Simulation summary

According to r2SCAN, Y$_2$RhZn$_6$ (P$\bar{3}$m1, No. 164) has a L* (CIELAB colour) of 81, a color coordinate a* of 2, a b* of 1 and a CIELAB chroma of 2. At the r2SCAN level, La$_2$Ru$_4$IrB$_4$ (Fmmm, No. 69) shows a L* (CIELAB colour) of 72, a color coordinate a* of 0.00, a b* of -1 and a CIELAB chroma of 1. According to r2SCAN, Cu4AuAl (C2/m) has a L* (CIELAB colour) of 84, a color coordinate a* of 8, a b* of 13 and a CIELAB chroma of 15. According to r2SCAN, Ti$_2$Mn$_3$Al (P6$_3$/mmc, No. 194) has a L* (CIELAB colour) of 80, a color coordinate a* of 0.00, a b* of 4 and a CIELAB chroma of 4. According to r2SCAN, Hf$_3$ZrCN$_3$ (Pm$\bar{3}$m, No. 221) has a L* (CIELAB colour) of 92, a color coordinate a* of -12, a b* of 42 and a CIELAB chroma of 44. At the r2SCAN level, Y$_2$RhPd$_3$Ga$_4$ (P$\bar{4}$m2, No. 115) shows a L* (CIELAB colour) of 79, a color coordinate a* of 5, a b* of 6 and a CIELAB chroma of 8. According to r2SCAN, Pr$_6$Mg$_{23}$C (Fm$\bar{3}$m, No. 225) has a L* (CIELAB colour) of 84, a color coordinate a* of 3, a b* of -6 and a CIELAB chroma of 6. At the r2SCAN level, LaMgPtZn$_2$ (Imm2, No. 44) shows a L* (CIELAB colour) of 82, a color coordinate a* of -1, a b* of 8 and a CIELAB chroma of 9.